Relaxed structures from a DFT study of HBr adsorbed on GaN(10-10), with one OH on each top Ga and one H on each top N

They can include metastable forms and reference structures, such as a clean host or a free molecule. Learned potentials proposed many of the starting structures, and made any amorphous part.

A slab (BrGa48H25N48O12), relaxed in r2SCAN+rVV10 with the first 66 atoms held:
134
Lattice="10.8451 0 0 -4.9375 9.0948 0 0 0 31" pbc="T T F"
H 3.904 1.335 5
H 6.695 2.85 5.001
H -1.358 4.366 5.001
H 1.434 5.881 5.001
H 4.227 7.397 5
H -3.826 8.913 5
O 1.875 0.175 5.474
O 4.667 1.692 5.474
O 7.458 3.207 5.474
O -0.595 4.723 5.474
O 2.197 6.238 5.474
O 4.99 7.754 5.474
H 8.355 1.286 6.27
H 0.302 2.801 6.27
H 3.094 4.317 6.27
H 5.886 5.833 6.27
H -2.167 7.349 6.27
H 0.626 8.865 6.27
Ga 1.416 0.73 7.147
Ga 4.208 2.245 7.147
Ga 7 3.761 7.147
Ga -1.053 5.277 7.147
Ga 1.739 6.793 7.147
Ga 4.531 8.308 7.147
N 8.535 0.926 7.213
N 0.482 2.442 7.213
N 3.275 3.957 7.213
N 6.067 5.473 7.213
N -1.986 6.989 7.213
N 0.806 8.505 7.213
Ga 6.812 0.773 8.089
N 3.098 0.956 8.089
Ga -1.241 2.288 8.089
N 5.89 2.471 8.09
Ga 1.551 3.804 8.089
N -2.163 3.987 8.09
Ga 4.343 5.32 8.089
N 0.629 5.503 8.089
Ga -3.71 6.836 8.089
N 3.421 7.019 8.089
Ga -0.918 8.352 8.089
N -4.632 8.535 8.089
Ga 0.002 0.001 9.917
N 7.124 0.199 9.915
Ga 2.794 1.516 9.917
N -0.929 1.715 9.915
Ga 5.586 3.032 9.918
N 1.863 3.231 9.915
Ga -2.467 4.548 9.918
N 4.656 4.747 9.915
Ga 0.325 6.064 9.917
N -3.397 6.262 9.915
Ga 3.117 7.58 9.917
N -0.605 7.778 9.915
Ga 5.424 0.001 10.837
N 1.702 0.199 10.839
Ga 8.216 1.518 10.838
N 4.494 1.715 10.839
Ga 0.163 3.033 10.837
N 7.285 3.231 10.84
Ga 2.955 4.549 10.837
N -0.767 4.746 10.839
Ga 5.747 6.064 10.838
N 2.025 6.262 10.839
Ga -2.306 7.58 10.837
N 4.817 7.778 10.839
Ga 1.397 0.758 12.673
N 8.526 0.959 12.675
Ga 4.191 2.276 12.668
N 0.46 2.468 12.676
Ga 6.983 3.791 12.672
N 3.261 3.988 12.664
Ga -1.073 5.304 12.671
N 6.053 5.505 12.669
Ga 1.722 6.825 12.669
N -2.005 7.017 12.667
Ga 4.513 8.338 12.674
N 0.792 8.535 12.66
Ga 6.817 0.76 13.583
N 3.099 0.959 13.589
Ga 9.61 2.267 13.613
N 5.889 2.473 13.587
Ga 1.561 3.791 13.572
N -2.16 3.981 13.597
Ga 4.351 5.31 13.583
N 0.632 5.501 13.585
Ga -3.705 6.826 13.593
N 3.421 7.02 13.595
Ga -0.91 8.34 13.578
N -4.635 8.542 13.601
N 7.125 0.204 15.396
Ga 2.799 1.521 15.42
Ga 5.582 3.045 15.414
N 1.869 3.225 15.404
Ga 8.359 4.569 15.416
N 4.653 4.739 15.407
Ga 0.317 6.094 15.404
N 7.44 6.259 15.418
Ga 3.108 7.608 15.424
N -0.6 7.78 15.391
Ga -4.926 9.091 15.443
N -0.92 1.705 15.488
N 1.746 0.159 16.281
N 4.52 1.684 16.289
Ga 0.178 3.053 16.299
N 7.299 3.212 16.284
Ga 2.973 4.537 16.321
N -0.753 4.729 16.274
N 2.04 6.236 16.288
N 4.83 7.741 16.287
Ga 8.199 1.485 16.396
Ga 5.756 6.031 16.363
Ga -2.275 7.534 16.356
Ga 0.507 9.056 16.352
H 4.333 2.005 17.242
H 7.098 3.545 17.234
H -0.954 5.096 17.214
H 1.827 6.588 17.229
H 1.532 0.364 17.27
H 4.722 8.05 17.262
O 3.065 3.795 18.005
O 5.847 5.285 18.016
O -1.963 6.767 17.967
O 0.716 8.353 18.009
O 8.072 0.903 18.097
O 0.665 2.855 18.146
H 1.611 3.178 18.311
H -1.334 7.276 18.496
H 1.442 8.822 18.451
H 8.899 0.77 18.591
H 0.513 1.954 18.598
H 3.708 4.225 18.583
H 6.374 5.809 18.631
Br 0.197 0.041 19.212

A slab (BrGa48H25N48O12), relaxed in r2SCAN+rVV10 with the first 66 atoms held:
134
Lattice="10.8451 0 0 -4.9375 9.0948 0 0 0 31" pbc="T T F"
H 3.904 1.335 5
H 6.695 2.85 5.001
H -1.358 4.366 5.001
H 1.434 5.881 5.001
H 4.227 7.397 5
H -3.826 8.913 5
O 1.875 0.175 5.474
O 4.667 1.692 5.474
O 7.458 3.207 5.474
O -0.595 4.723 5.474
O 2.197 6.238 5.474
O 4.99 7.754 5.474
H 8.355 1.286 6.27
H 0.302 2.801 6.27
H 3.094 4.317 6.27
H 5.886 5.833 6.27
H -2.167 7.349 6.27
H 0.626 8.865 6.27
Ga 1.416 0.73 7.147
Ga 4.208 2.245 7.147
Ga 7 3.761 7.147
Ga -1.053 5.277 7.147
Ga 1.739 6.793 7.147
Ga 4.531 8.308 7.147
N 8.535 0.926 7.213
N 0.482 2.442 7.213
N 3.275 3.957 7.213
N 6.067 5.473 7.213
N -1.986 6.989 7.213
N 0.806 8.505 7.213
Ga 6.812 0.773 8.089
N 3.098 0.956 8.089
Ga -1.241 2.288 8.089
N 5.89 2.471 8.09
Ga 1.551 3.804 8.089
N -2.163 3.987 8.09
Ga 4.343 5.32 8.089
N 0.629 5.503 8.089
Ga -3.71 6.836 8.089
N 3.421 7.019 8.089
Ga -0.918 8.352 8.089
N -4.632 8.535 8.089
Ga 0.002 0.001 9.917
N 7.124 0.199 9.915
Ga 2.794 1.516 9.917
N -0.929 1.715 9.915
Ga 5.586 3.032 9.918
N 1.863 3.231 9.915
Ga -2.467 4.548 9.918
N 4.656 4.747 9.915
Ga 0.325 6.064 9.917
N -3.397 6.262 9.915
Ga 3.117 7.58 9.917
N -0.605 7.778 9.915
Ga 5.424 0.001 10.837
N 1.702 0.199 10.839
Ga 8.216 1.518 10.838
N 4.494 1.715 10.839
Ga 0.163 3.033 10.837
N 7.285 3.231 10.84
Ga 2.955 4.549 10.837
N -0.767 4.746 10.839
Ga 5.747 6.064 10.838
N 2.025 6.262 10.839
Ga -2.306 7.58 10.837
N 4.817 7.778 10.839
Ga 1.396 0.757 12.671
N 8.523 0.957 12.669
Ga 4.191 2.278 12.669
N 0.463 2.469 12.667
Ga 6.982 3.791 12.675
N 3.261 3.988 12.659
Ga -1.072 5.305 12.673
N 6.058 5.507 12.675
Ga 1.722 6.824 12.668
N -2.009 7.015 12.676
Ga 4.515 8.338 12.671
N 0.792 8.535 12.664
Ga 6.82 0.762 13.583
N 3.101 0.954 13.584
Ga -1.236 2.278 13.594
N 5.89 2.473 13.595
Ga 1.559 3.793 13.577
N -2.166 3.994 13.602
Ga 4.348 5.308 13.582
N 0.63 5.507 13.589
Ga 7.142 6.814 13.613
N 3.42 7.021 13.587
Ga -0.907 8.338 13.572
N -4.629 8.528 13.597
Ga 10.828 0.021 15.416
N 7.123 0.192 15.407
Ga 2.787 1.546 15.403
N 9.909 1.711 15.42
Ga 5.577 3.061 15.423
N 1.869 3.233 15.39
Ga -2.457 4.544 15.444
N 4.656 4.752 15.395
Ga 0.331 6.069 15.42
Ga 3.114 7.593 15.414
N -0.599 7.773 15.404
N -3.387 6.253 15.489
N 1.715 0.182 16.273
N 4.509 1.689 16.287
N 7.297 3.195 16.288
N -0.722 4.707 16.281
N 2.052 6.231 16.289
Ga -2.29 7.601 16.3
N 4.831 7.759 16.284
Ga 0.505 9.085 16.321
Ga 8.224 1.485 16.364
Ga 0.195 2.987 16.355
Ga 2.976 4.508 16.351
Ga 5.731 6.032 16.395
H 1.515 0.55 17.213
H 4.296 2.039 17.228
H 1.865 6.552 17.242
H 4.631 8.087 17.235
H 7.186 3.504 17.262
H -0.934 4.912 17.27
O 8.305 0.741 18.019
O 0.513 2.225 17.968
O 3.191 3.806 18.008
O 0.595 8.345 18.006
O 5.602 5.45 18.096
O -1.801 7.409 18.145
H -0.855 7.734 18.309
H 3.921 4.276 18.445
H 1.143 2.735 18.494
H 8.822 1.27 18.639
H 6.429 5.319 18.591
H -1.952 6.509 18.6
H 1.24 8.775 18.582
Br -2.278 4.596 19.212

A slab (BrGa48H25N48O12), relaxed in r2SCAN+rVV10 with the first 66 atoms held:
134
Lattice="10.8451 0 0 -4.9375 9.0948 0 0 0 31" pbc="T T F"
H 3.904 1.335 5
H 6.695 2.85 5.001
H -1.358 4.366 5.001
H 1.434 5.881 5.001
H 4.227 7.397 5
H -3.826 8.913 5
O 1.875 0.175 5.474
O 4.667 1.692 5.474
O 7.458 3.207 5.474
O -0.595 4.723 5.474
O 2.197 6.238 5.474
O 4.99 7.754 5.474
H 8.355 1.286 6.27
H 0.302 2.801 6.27
H 3.094 4.317 6.27
H 5.886 5.833 6.27
H -2.167 7.349 6.27
H 0.626 8.865 6.27
Ga 1.416 0.73 7.147
Ga 4.208 2.245 7.147
Ga 7 3.761 7.147
Ga -1.053 5.277 7.147
Ga 1.739 6.793 7.147
Ga 4.531 8.308 7.147
N 8.535 0.926 7.213
N 0.482 2.442 7.213
N 3.275 3.957 7.213
N 6.067 5.473 7.213
N -1.986 6.989 7.213
N 0.806 8.505 7.213
Ga 6.812 0.773 8.089
N 3.098 0.956 8.089
Ga -1.241 2.288 8.089
N 5.89 2.471 8.09
Ga 1.551 3.804 8.089
N -2.163 3.987 8.09
Ga 4.343 5.32 8.089
N 0.629 5.503 8.089
Ga -3.71 6.836 8.089
N 3.421 7.019 8.089
Ga -0.918 8.352 8.089
N -4.632 8.535 8.089
Ga 0.002 0.001 9.917
N 7.124 0.199 9.915
Ga 2.794 1.516 9.917
N -0.929 1.715 9.915
Ga 5.586 3.032 9.918
N 1.863 3.231 9.915
Ga -2.467 4.548 9.918
N 4.656 4.747 9.915
Ga 0.325 6.064 9.917
N -3.397 6.262 9.915
Ga 3.117 7.58 9.917
N -0.605 7.778 9.915
Ga 5.424 0.001 10.837
N 1.702 0.199 10.839
Ga 8.216 1.518 10.838
N 4.494 1.715 10.839
Ga 0.163 3.033 10.837
N 7.285 3.231 10.84
Ga 2.955 4.549 10.837
N -0.767 4.746 10.839
Ga 5.747 6.064 10.838
N 2.025 6.262 10.839
Ga -2.306 7.58 10.837
N 4.817 7.778 10.839
Ga 1.395 0.757 12.674
N 8.523 0.956 12.668
Ga 4.19 2.278 12.669
N 0.463 2.469 12.668
Ga 6.983 3.791 12.673
N 3.259 3.988 12.662
Ga -1.074 5.305 12.671
N 6.057 5.506 12.672
Ga 1.723 6.824 12.669
N -2.007 7.017 12.673
Ga 4.515 8.338 12.674
N 0.793 8.536 12.664
Ga 6.823 0.76 13.585
N 3.099 0.958 13.59
Ga 9.611 2.272 13.597
N 5.892 2.47 13.59
Ga 1.559 3.79 13.58
N -2.163 3.99 13.601
Ga 4.349 5.309 13.583
N 0.629 5.504 13.586
Ga 7.139 6.819 13.605
N 3.419 7.022 13.593
Ga -0.908 8.342 13.569
N -4.631 8.533 13.603
Ga 10.834 0.01 15.436
N 7.126 0.197 15.411
Ga 2.787 1.548 15.415
N 9.912 1.708 15.425
Ga 5.584 3.057 15.414
N 1.862 3.235 15.401
Ga 8.371 4.553 15.431
N 4.659 4.747 15.393
Ga 0.328 6.075 15.408
Ga 3.115 7.595 15.425
N -0.596 7.777 15.396
N -3.392 6.258 15.463
N 1.727 0.184 16.283
N 4.515 1.692 16.285
N 7.304 3.198 16.297
Ga 2.98 4.511 16.349
N -0.746 4.724 16.286
N 2.045 6.228 16.289
Ga -2.291 7.591 16.29
N 4.831 7.738 16.294
Ga 0.505 9.087 16.318
Ga 8.231 1.484 16.379
Ga 0.185 3.001 16.354
Ga 5.739 6.025 16.399
H 4.306 2.04 17.228
H 7.085 3.547 17.238
H 1.858 6.551 17.241
H 1.51 0.447 17.254
H -0.9 5.012 17.255
H 4.682 8.069 17.255
O 8.313 0.747 18.031
O 0.332 2.371 18.035
O 3.191 3.804 18.006
O 5.861 5.143 17.985
O 0.603 8.352 18.004
O -1.668 7.133 18.06
H -0.808 7.625 18.274
H 3.967 4.209 18.423
H 1.081 2.735 18.523
H 9.061 1.052 18.561
H 1.26 8.766 18.578
H 6.097 5.776 18.687
H -2.421 7.397 18.704
Br -4.247 8.018 19.295

A slab (BrGa48H25N48O12), relaxed in r2SCAN+rVV10 with the first 66 atoms held:
134
Lattice="10.8451 0 0 -4.9375 9.0948 0 0 0 31" pbc="T T F"
H 3.904 1.335 5
H 6.695 2.85 5.001
H -1.358 4.366 5.001
H 1.434 5.881 5.001
H 4.227 7.397 5
H -3.826 8.913 5
O 1.875 0.175 5.474
O 4.667 1.692 5.474
O 7.458 3.207 5.474
O -0.595 4.723 5.474
O 2.197 6.238 5.474
O 4.99 7.754 5.474
H 8.355 1.286 6.27
H 0.302 2.801 6.27
H 3.094 4.317 6.27
H 5.886 5.833 6.27
H -2.167 7.349 6.27
H 0.626 8.865 6.27
Ga 1.416 0.73 7.147
Ga 4.208 2.245 7.147
Ga 7 3.761 7.147
Ga -1.053 5.277 7.147
Ga 1.739 6.793 7.147
Ga 4.531 8.308 7.147
N 8.535 0.926 7.213
N 0.482 2.442 7.213
N 3.275 3.957 7.213
N 6.067 5.473 7.213
N -1.986 6.989 7.213
N 0.806 8.505 7.213
Ga 6.812 0.773 8.089
N 3.098 0.956 8.089
Ga -1.241 2.288 8.089
N 5.89 2.471 8.09
Ga 1.551 3.804 8.089
N -2.163 3.987 8.09
Ga 4.343 5.32 8.089
N 0.629 5.503 8.089
Ga -3.71 6.836 8.089
N 3.421 7.019 8.089
Ga -0.918 8.352 8.089
N -4.632 8.535 8.089
Ga 0.002 0.001 9.917
N 7.124 0.199 9.915
Ga 2.794 1.516 9.917
N -0.929 1.715 9.915
Ga 5.586 3.032 9.918
N 1.863 3.231 9.915
Ga -2.467 4.548 9.918
N 4.656 4.747 9.915
Ga 0.325 6.064 9.917
N -3.397 6.262 9.915
Ga 3.117 7.58 9.917
N -0.605 7.778 9.915
Ga 5.424 0.001 10.837
N 1.702 0.199 10.839
Ga 8.216 1.518 10.838
N 4.494 1.715 10.839
Ga 0.163 3.033 10.837
N 7.285 3.231 10.84
Ga 2.955 4.549 10.837
N -0.767 4.746 10.839
Ga 5.747 6.064 10.838
N 2.025 6.262 10.839
Ga -2.306 7.58 10.837
N 4.817 7.778 10.839
Ga 1.396 0.758 12.671
N 8.521 0.956 12.668
Ga 4.189 2.275 12.67
N 0.467 2.471 12.666
Ga 6.981 3.791 12.672
N 3.259 3.987 12.665
Ga -1.073 5.307 12.671
N 6.053 5.505 12.671
Ga 1.721 6.823 12.67
N -2.004 7.019 12.671
Ga 4.514 8.338 12.672
N 0.793 8.537 12.667
Ga 6.822 0.759 13.59
N 3.098 0.957 13.59
Ga -1.233 2.276 13.587
N 5.891 2.47 13.592
Ga 1.558 3.789 13.585
N -2.165 3.99 13.596
Ga 4.349 5.306 13.583
N 0.63 5.503 13.589
Ga -3.702 6.821 13.6
N 3.421 7.021 13.593
Ga -0.909 8.34 13.583
N -4.631 8.534 13.596
Ga -0.004 0.016 15.422
N 7.131 0.199 15.422
Ga 2.785 1.532 15.415
N -0.925 1.714 15.411
Ga 5.578 3.049 15.415
N 1.861 3.227 15.411
Ga -2.476 4.563 15.423
N 4.652 4.742 15.404
Ga 0.318 6.081 15.412
N -3.4 6.261 15.441
Ga 3.111 7.593 15.419
N -0.599 7.78 15.405
N 1.723 0.17 16.289
N 4.511 1.686 16.291
N 7.302 3.2 16.293
N -0.75 4.722 16.288
N 2.042 6.23 16.289
N 4.834 7.748 16.297
Ga 0.5 9.069 16.348
Ga 8.236 1.49 16.358
Ga 0.175 3.007 16.35
Ga 2.969 4.513 16.352
Ga 5.746 6.028 16.362
Ga -2.28 7.554 16.365
H 1.52 0.5 17.238
H 4.303 2.034 17.233
H 7.096 3.544 17.237
H -0.944 5.07 17.233
H 1.841 6.571 17.235
H 4.644 8.101 17.24
O 8.53 0.86 18.046
O 0.353 2.344 18.037
O 3.176 3.823 18.023
O 5.855 5.234 18.003
O -1.929 6.934 18.041
O 0.714 8.376 18.024
H 9.286 1.336 18.421
H -1.137 7.37 18.392
H 1.085 2.762 18.51
H 3.936 4.245 18.45
H 1.392 8.839 18.53
H 6.313 5.77 18.66
Br -4.159 8.24 19.637
H 5.483 8.862 20.084

A slab (BrGa48H25N48O12), relaxed in r2SCAN+rVV10 with the first 66 atoms held:
134
Lattice="10.8451 0 0 -4.9375 9.0948 0 0 0 31" pbc="T T F"
H 3.904 1.335 5
H 6.695 2.85 5.001
H -1.358 4.366 5.001
H 1.434 5.881 5.001
H 4.227 7.397 5
H -3.826 8.913 5
O 1.875 0.175 5.474
O 4.667 1.692 5.474
O 7.458 3.207 5.474
O -0.595 4.723 5.474
O 2.197 6.238 5.474
O 4.99 7.754 5.474
H 8.355 1.286 6.27
H 0.302 2.801 6.27
H 3.094 4.317 6.27
H 5.886 5.833 6.27
H -2.167 7.349 6.27
H 0.626 8.865 6.27
Ga 1.416 0.73 7.147
Ga 4.208 2.245 7.147
Ga 7 3.761 7.147
Ga -1.053 5.277 7.147
Ga 1.739 6.793 7.147
Ga 4.531 8.308 7.147
N 8.535 0.926 7.213
N 0.482 2.442 7.213
N 3.275 3.957 7.213
N 6.067 5.473 7.213
N -1.986 6.989 7.213
N 0.806 8.505 7.213
Ga 6.812 0.773 8.089
N 3.098 0.956 8.089
Ga -1.241 2.288 8.089
N 5.89 2.471 8.09
Ga 1.551 3.804 8.089
N -2.163 3.987 8.09
Ga 4.343 5.32 8.089
N 0.629 5.503 8.089
Ga -3.71 6.836 8.089
N 3.421 7.019 8.089
Ga -0.918 8.352 8.089
N -4.632 8.535 8.089
Ga 0.002 0.001 9.917
N 7.124 0.199 9.915
Ga 2.794 1.516 9.917
N -0.929 1.715 9.915
Ga 5.586 3.032 9.918
N 1.863 3.231 9.915
Ga -2.467 4.548 9.918
N 4.656 4.747 9.915
Ga 0.325 6.064 9.917
N -3.397 6.262 9.915
Ga 3.117 7.58 9.917
N -0.605 7.778 9.915
Ga 5.424 0.001 10.837
N 1.702 0.199 10.839
Ga 8.216 1.518 10.838
N 4.494 1.715 10.839
Ga 0.163 3.033 10.837
N 7.285 3.231 10.84
Ga 2.955 4.549 10.837
N -0.767 4.746 10.839
Ga 5.747 6.064 10.838
N 2.025 6.262 10.839
Ga -2.306 7.58 10.837
N 4.817 7.778 10.839
Ga 1.4 0.758 12.674
N 8.523 0.957 12.664
Ga 4.187 2.273 12.674
N 0.47 2.472 12.668
Ga 6.982 3.794 12.67
N 3.255 3.985 12.668
Ga -1.07 5.306 12.672
N 6.052 5.504 12.662
Ga 1.718 6.821 12.671
N -1.996 7.022 12.672
Ga 4.516 8.34 12.669
N 0.785 8.533 12.673
Ga 6.821 0.763 13.569
N 3.099 0.954 13.603
Ga -1.23 2.276 13.584
N 5.891 2.473 13.591
Ga 1.558 3.787 13.597
N -2.161 3.986 13.589
Ga 4.351 5.306 13.579
N 0.628 5.505 13.6
Ga -3.704 6.825 13.583
N 3.422 7.02 13.586
Ga -0.914 8.335 13.604
N -4.634 8.538 13.593
Ga 0 0.016 15.425
N 7.134 0.198 15.396
Ga 2.781 1.526 15.435
N -0.926 1.713 15.411
Ga 5.579 3.063 15.415
N 1.86 3.224 15.425
Ga -2.469 4.573 15.414
N 4.654 4.75 15.401
Ga 0.318 6.068 15.43
N -3.394 6.262 15.393
Ga 3.12 7.591 15.408
N -0.6 7.773 15.463
Ga 5.439 0.012 16.288
N 1.716 0.159 16.293
Ga 8.235 1.507 16.318
N 4.52 1.699 16.283
N 7.307 3.208 16.285
N -0.748 4.713 16.297
Ga 5.773 6.027 16.349
N 2.047 6.24 16.285
N 4.838 7.743 16.288
Ga 0.179 3 16.379
Ga 2.978 4.517 16.353
Ga -2.313 7.54 16.399
H 7.099 3.555 17.228
H -0.967 5.063 17.238
H 4.65 8.066 17.241
H 1.567 0.489 17.255
H 4.302 1.961 17.255
H 1.892 6.527 17.254
O 8.332 0.773 18.004
O 0.26 2.26 18.03
O 3.128 3.892 18.036
O 5.981 5.318 18.005
O -2.194 6.658 17.985
O 1.126 8.649 18.059
H 6.923 0.044 18.273
H 6.757 5.722 18.424
H 3.88 4.257 18.519
H 8.994 1.186 18.575
H 1.007 2.564 18.562
H -1.956 7.292 18.686
H 0.372 8.913 18.702
Br 3.482 0.437 19.296

A slab (BrGa48H25N48O12), relaxed in r2SCAN+rVV10 with the first 66 atoms held:
134
Lattice="10.8451 0 0 -4.9375 9.0948 0 0 0 31" pbc="T T F"
H 3.904 1.335 5
H 6.695 2.85 5.001
H -1.358 4.366 5.001
H 1.434 5.881 5.001
H 4.227 7.397 5
H -3.826 8.913 5
O 1.875 0.175 5.474
O 4.667 1.692 5.474
O 7.458 3.207 5.474
O -0.595 4.723 5.474
O 2.197 6.238 5.474
O 4.99 7.754 5.474
H 8.355 1.286 6.27
H 0.302 2.801 6.27
H 3.094 4.317 6.27
H 5.886 5.833 6.27
H -2.167 7.349 6.27
H 0.626 8.865 6.27
Ga 1.416 0.73 7.147
Ga 4.208 2.245 7.147
Ga 7 3.761 7.147
Ga -1.053 5.277 7.147
Ga 1.739 6.793 7.147
Ga 4.531 8.308 7.147
N 8.535 0.926 7.213
N 0.482 2.442 7.213
N 3.275 3.957 7.213
N 6.067 5.473 7.213
N -1.986 6.989 7.213
N 0.806 8.505 7.213
Ga 6.812 0.773 8.089
N 3.098 0.956 8.089
Ga -1.241 2.288 8.089
N 5.89 2.471 8.09
Ga 1.551 3.804 8.089
N -2.163 3.987 8.09
Ga 4.343 5.32 8.089
N 0.629 5.503 8.089
Ga -3.71 6.836 8.089
N 3.421 7.019 8.089
Ga -0.918 8.352 8.089
N -4.632 8.535 8.089
Ga 0.002 0.001 9.917
N 7.124 0.199 9.915
Ga 2.794 1.516 9.917
N -0.929 1.715 9.915
Ga 5.586 3.032 9.918
N 1.863 3.231 9.915
Ga -2.467 4.548 9.918
N 4.656 4.747 9.915
Ga 0.325 6.064 9.917
N -3.397 6.262 9.915
Ga 3.117 7.58 9.917
N -0.605 7.778 9.915
Ga 5.424 0.001 10.837
N 1.702 0.199 10.839
Ga 8.216 1.518 10.838
N 4.494 1.715 10.839
Ga 0.163 3.033 10.837
N 7.285 3.231 10.84
Ga 2.955 4.549 10.837
N -0.767 4.746 10.839
Ga 5.747 6.064 10.838
N 2.025 6.262 10.839
Ga -2.306 7.58 10.837
N 4.817 7.778 10.839
Ga 1.4 0.761 12.669
N 8.514 0.954 12.674
Ga 4.191 2.274 12.674
N 0.47 2.473 12.664
Ga 6.979 3.789 12.675
N 3.262 3.988 12.668
Ga -1.071 5.309 12.669
N 6.047 5.501 12.669
Ga 1.722 6.822 12.672
N -2.002 7.02 12.662
Ga 4.51 8.337 12.671
N 0.796 8.538 12.672
Ga 6.816 0.756 13.605
N 3.095 0.959 13.593
Ga -1.232 2.28 13.569
N 5.891 2.47 13.603
Ga 1.562 3.792 13.584
N -2.162 3.99 13.591
Ga 4.349 5.303 13.597
N 0.631 5.502 13.589
Ga -3.702 6.822 13.579
N 3.42 7.022 13.6
Ga -0.912 8.341 13.583
N -4.632 8.536 13.586
Ga 0.004 0.012 15.408
Ga 2.792 1.532 15.425
N -0.92 1.715 15.396
Ga 5.573 3.042 15.436
N 1.865 3.229 15.411
Ga -2.475 4.58 15.415
N 4.651 4.74 15.425
Ga 0.322 6.089 15.413
N -3.399 6.267 15.401
Ga 3.11 7.585 15.43
N -0.602 7.778 15.393
N 7.13 0.195 15.463
N 1.722 0.165 16.289
Ga 8.231 1.528 16.289
N 4.507 1.675 16.294
Ga 0.182 3.024 16.317
N 7.311 3.216 16.283
N -0.746 4.724 16.285
N 2.043 6.23 16.297
Ga -2.281 7.543 16.349
N 4.838 7.756 16.286
Ga 2.97 4.516 16.379
Ga 5.77 6.033 16.353
Ga 0.478 9.057 16.399
H 1.535 0.488 17.242
H -0.954 5.072 17.228
H 1.824 6.579 17.238
H 4.36 2.005 17.256
H 7.094 3.478 17.254
H 4.684 8.043 17.255
O 0.278 2.292 18.004
O 3.05 3.778 18.031
O 5.918 5.405 18.035
O -2.076 6.835 18.006
O 0.594 8.177 17.987
O 8.855 1.074 18.061
H 9.715 1.565 18.274
H -1.302 7.24 18.427
H 6.668 5.771 18.52
H 0.938 2.706 18.576
H 3.798 4.081 18.562
H 8.102 1.341 18.704
H 0.831 8.812 18.687
Br 6.274 1.959 19.296
